DFT results

* monolayer Cl-terminated Si(111) (one Cl per top Si atom) after uptake of a further 1.7 Cl atoms per nm², reaction 1/2 Cl2(g) → Cl(surface), 1.15 nm² cell: (RPA+rSE)@PBEsol//r²SCAN+rVV10 (remark: r2SCAN+rVV10 missed its lab check on metals; a rebuilt layer, which a real surface needn't reach) mean reaction energy (from zero up to this coverage) -0.50 eV
* initially bare GaAs(110), after adsorbing 6.7 HF per nm², reaction HF(g) → HF(surface, split or whole), 1.35 nm² cell: r²SCAN+rVV10 (remark: this method missed its lab check on metals) mean reaction energy (from zero up to this coverage) -0.92 eV, mean reaction energy (from 4.4 per nm² up to this coverage) -0.52 eV